Calculated properties

formula, system, functional, remark, areal density of contacts between lead in the film and copper in the electrode [per nm²], shortest Pb(film)–Cu(electrode) distance [angstrom], interatomic distance averaged over Pb(film)···Cu(electrode) contacts [angstrom]
short-circuited Cu(001)/PbTiO3(001)/Cu(001) capacitor with a tetragonal P4mm film, "16 cation planes thick, ending in TiO2 below and PbO above, fcc Cu strained to fit the film, abrupt single-domain model, polarized toward the top interface, at the interface that the polarization points toward", r2SCAN+rVV10, not checked against measurements; the electrode is strained by up to 8.7%, 6.6, 2.57, 2.57